Q: What does optB88-vdW give for Hg2MgSe2S [P1] (remark: doubtful: it includes the strain energy of another functional's geometry)?
A: The formation energy is -0.56 eV atom⁻¹.

Q: What does LDA give for Ir2SbAsS2 [P21] (remark: doubtful: it includes the strain energy of another functional's geometry)?
A: The formation energy is -0.63 eV atom⁻¹.

Task: estimate the SevenNet-l3i5 (machine-learned potential) result for Ta2Ti3C4 [C2/m].
Answer: formation energy -0.83 eV atom⁻¹

Task: estimate the r2SCAN+rVV10 result for a two-dimensional (2D) nanosheet of MgGeO3 [P2_1/m] (1 layer) (remark: doubtful: it includes the strain energy of another functional's geometry).
Answer: formation energy -2.33 eV atom⁻¹

Task: estimate the PET-MAD-S 1.6 (machine-learned potential) result for Al3RuNb2 [P6_3/mmc].
Answer: formation energy -0.55 eV atom⁻¹

Q: What does vdW-DF give for ScAuAgGa [F-43m] (remark: doubtful: it includes the strain energy of another functional's geometry)?
A: The formation energy is -0.40 eV atom⁻¹.

Task: estimate the LDA result for ZnAu5Pd2 [Pbam] (remark: doubtful: it includes the strain energy of another functional's geometry).
Answer: formation energy -0.17 eV atom⁻¹

Q: What does LDA give for Pb3TeSeBr2 [P-1] (remark: doubtful: it includes the strain energy of another functional's geometry)?
A: The formation energy is -0.75 eV atom⁻¹.

Q: What does r2SCAN give for Bi2Ca2Te3SeBr2 [Cm]?
A: The formation energy is -1.22 eV atom⁻¹.

Q: What does BEEF-vdW give for RhNi5Pt4Co4 [Pm] (remark: doubtful: it includes the strain energy of another functional's geometry)?
A: The formation energy is 0.06 eV atom⁻¹.

Q: What does LDA give for HgScCsF6 [P312] (remark: doubtful: it includes the strain energy of another functional's geometry)?
A: The formation energy is -3.01 eV atom⁻¹.

Task: estimate the PBEsol result for Al5Cu2Ni2Ru [P4/mmm].
Answer: formation energy -0.51 eV atom⁻¹

Task: estimate the GAM result for SnNi2S3 [P-3m1] (remark: doubtful: it relaxed to a cell whose proportions differ from the given one's by over 8%).
Answer: formation energy -0.06 eV atom⁻¹

Task: estimate the rMS-RPBEl result for BiKSSe [R3m] (remark: doubtful: it includes the strain energy of another functional's geometry).
Answer: formation energy -0.71 eV atom⁻¹

Q: What does r2SCAN+rVV10 give for Ru4Fe2Ti3Si3 [Imm2]?
A: The formation energy is -0.81 eV atom⁻¹.

Q: What does rev-vdW-DF2 give for Hf4ZrSSe9 [Cm]?
A: The formation energy is -1.39 eV atom⁻¹.

Task: estimate the BLYP result for AlB2-type CrB2 [P6/mmm] (remark: doubtful: it includes the strain energy of another functional's geometry).
Answer: formation energy -0.19 eV atom⁻¹
As measured, it has a formation enthalpy of -0.449 eV/atom (298 K).

Task: estimate the HSE06 result for W2Rh9Zn [P4/mmm].
Answer: formation energy -0.35 eV atom⁻¹

Q: What does rev-vdW-DF2 give for Ag8Y [I4/mmm] (remark: doubtful: it includes the strain energy of another functional's geometry)?
A: The formation energy is -0.07 eV atom⁻¹.

Q: What does PBEsol give for LuPo [Fm-3m]?
A: The formation energy is -0.70 eV atom⁻¹.

Q: What does OFR2 give for CsCl-type LaTl [Pm-3m] (remark: doubtful: it includes the strain energy of another functional's geometry)?
A: The formation energy is -0.49 eV atom⁻¹.

Q: What does PBEsol give for Ga2BaGe2 [I4/mmm]?
A: The formation energy is -0.40 eV atom⁻¹.

Task: estimate the SOGGA result for MoTi3 [Imma] (remark: doubtful: it includes the strain energy of another functional's geometry).
Answer: formation energy 0.00 eV atom⁻¹

Task: estimate the PBEsol result for Ga3Co7 [C2/m].
Answer: formation energy -0.14 eV atom⁻¹